Q: What does r2SCAN meta-GGA give for HfCrN2 [P3m1] (remark: not the ground state)?
A: The magnetization M is 0.7 μB/atom.